Within mBEEF, RbHgBiF6 (P312) is found to have an atomic volume of 21.0 Å³/atom. Within PET-OMat-S+D3(BJ) (machine-learned potential), Sb3GaSe2S2Te2 (Cm) is found to have an atomic volume of 26.7 Å³/atom. Within DFT-PBEsol, AlInScN3 (P-3m1) is found to have an atomic volume of 10.7 Å³/atom. Within PET-MAD-S 1.6 (machine-learned potential), Al2Rb2SiGe (Amm2) is found to have an atomic volume of 30.4 Å³/atom.